DFT results

According to r2SCAN, a neutral missing C atom in rhombohedral C1 Rh1 Ti2 (R-3m) (28-atom cell) has a DOS within ~0.4 eV of E_F of 0.688 states/eV per atom.
According to vdW-DF-C09, a neutral N interstitial defect in rhombohedral Cu5 Rh3 (R-3m) (32-atom cell) has a DOS within ~0.4 eV of E_F of 0.792 states/eV per atom.